{"compound": "α-cristobalite SiO2(101) with 4.9 single silanols per nm²", "system": "band of the Si-C stretch of CH3 bonded to Si (mixed with the skeletal bend at Si bonded to C, two N and O; one mode per cell) at the reacting site after the step O-H* + SiMe2(NMe2)2 → O-SiMe(NMe2)2* + CH4, 1.6 nm² cell", "method": "rev-vdW-DF2", "remark": "the product may have lower forms", "average interatomic distance in the bonds that stretch [Å]": 1.865}